First-principles data

When a (001)-oriented surface of SrPd2Tl2 (space group Pnma, no. 62) is calculated with DFT-r2SCAN, the γ_surf is 0.68 J/m2.
We ran DFT-r2SCAN on Mn12Ge5 (space group R32) and found that its cell volume per atom is 15.0 Å3/atom.
We ran HSEsol on GaAl31Si16Te16 (space group P2, no. 3) and found that its calculated VBM–CBM gap is 1.49 eV.
We ran r2SCAN+rVV10 on La3Pd2Cu9 (space group Immm) and found that its ΔEf is -0.25 eV atom⁻¹.